crystal & case & method & remark & oxygen K-edge photoabsorption onset (defined by σ reaching 0.25 Mb) [eV] & spectral centroid E$_{c}$ of the oxygen K-edge absorption in the range 528 to 548 eV [eV] & O K-edge XAS peak position (1st of 3 peaks) [eV] & energy of the 2nd of 3 maxima in the oxygen K-edge X-ray absorption spectrum [eV] & O K-edge absorption peak energy (3rd of 3 peaks) [eV] \\
\hline
amorphous oxide with a metal composition of In:Ga:Zn = 2:3:1 & O atom (neighbours In at 2.08 Å (which has 5 O), In at 2.08 Å (6 O), Zn at 2.15 Å (5 O), In at 2.50 Å (5 O); 3.76 Å from the defect) at an O vacancy (charge 0; the missing O was bonded to 3 In and 1 Ga; nearest metals In at 1.7 Å, In at 2.3 Å, Ga at 2.5 Å, Ga at 2.8 Å and In at 2.8 Å), broadening = 1 eV, energy calibrated to expt. ZnO peak & r2SCAN with half a core hole & such values missed their lab check; a learned potential made the glass & 530.48 & 538.19 & 533.6 & 538.8 & 545.5 \\